Computed values

1. Ga5PSb4 (I-4, #82), substitutional Ge on the Ga site (next to 4 Sb), 1 out of 20: r2SCAN+D3(BJ) (remark: doubtful) energy of substitution 1.2 eV
2. Rb2TlFeO4 (I-4): MACE-MPA-0+D3(BJ) (machine-learned potential) (remark: not the ground state) GH 12.30 GPa, E_Hill 33.63 GPa, c11 91.60 GPa, c12 33.14 GPa, c13 35.61 GPa, c33 36.51 GPa
3. Sc2NbZn (P4/mmm, #123), (110) surface, film 4.3 angstroms in thickness: DFT-HSE06 (remark: doubtful: it includes the strain energy of another functional's geometry) surface energy γ 1.3 J/m2
4. Al7P6As (Imm2), Si substituting for Al (site 1 of 4), 1 in 14: DFT-r2SCAN (remark: doubtful) total spin moment per cell 0.315 μ_B, maximum site-projected spin moment 0.017 μ_B
5. ZrPdSn (P6_3/mmc, #194), (11-20) surface, film 9.3 angstroms in thickness: DFT-r2SCAN DOS within ~0.2 eV of EF 0.716 states/eV per atom
6. Nb2CoAl3, (10-10)-oriented slab, thickness ≈ 13 Å, indices referred to the ordered cell, Si substituted for the outermost Al: DFT-PBEsol work function Φ 4.0 eV
7. Co3Si (Pmmn, #59): PBEsol+SOC DOS within ~0.2 eV of EF 1.119 states/eV per atom, maximum site-projected spin moment 1.075 μ_B, largest magnitude of the atomic orbital moment μL 0.043 μ_B
8. GdCoSi3 (Fmm2, #42): PBEsol+DMFT maximum dynamically screened moment of a d shell in the paramagnetic state 0.062 μ_B, largest instantaneous d-shell magnetic moment 1.311 μ_B, mass enhancement m*/m 1.073
9. Ag2HfCl6 (P-31m, #162), 2D sheet, 1-layer slab: DFT (LDA) electron affinity (EA) 4.7 eV
10. Sc4RuCo (I422, #97), neutral Co-site vacancy, 24-atom host supercell: BEEF-vdW DOS within ~0.4 eV of EF 1.133 states/eV per atom
11. ScInSnF6 (P3, #143): v2-sregTM effective mass of electrons 0.77 m₀
12. Sc2Ru12P7 (P-6, #174), substitutional Cl on the P site (7-fold site), 1 out of 14: BLYP DOS within ~0.4 eV of EF 0.451 states/eV per atom
13. Na6OTe2 (P-3m1), neutral Te vacancy, 27-atom cell, from the pure elements: DFT-PBEsol ΔEf 3.6 eV
14. Mg8LaZn4 (I4/mmm, #139), substitutional Al on the Zn site (site 1 of 2), 1 out of 16: DFT (LDA) (remark: doubtful) DOS within ~0.4 eV of EF 0.304 states/eV per atom
15. Sc4GeS3, (100)-oriented slab, thickness ~8 Å, Y replacing the outermost Sc atoms: DFT-PBEsol (remark: doubtful) DOS within ~0.2 eV of EF 0.302 states/eV per atom
16. Zn3SnSi2O9 (C2, #5): SevenNet-0+D3(BJ) (machine-learned potential) average volume per atom 14 Å^3/atom